First-principles data

| Compound | Space group | Method | Result |
|---|---|---|---|
| CaLaY2As4 | P2/m, no. 10 | r2SCAN+rVV10 | reflectivity for light of wavelength 450 nm 29 %; reflectivity for light of wavelength 550 nm 27 %; reflectivity for light of wavelength 633 nm 28 %; reflectivity for light of wavelength 650 nm 29 % |
| Sc3Rh4Bi | R-3m, no. 166 | r2SCAN meta-GGA | Bi 6p PDOS per atom integrated over occupied states 3.5; occupied Bi 6p band center relative to the Fermi level -4.14 eV |